## InAlO3 (11-20) (R3c, rhombohedral), 7.7 Å film
PBEsol+D3 results
CBM depth below vacuum: 4.83 eV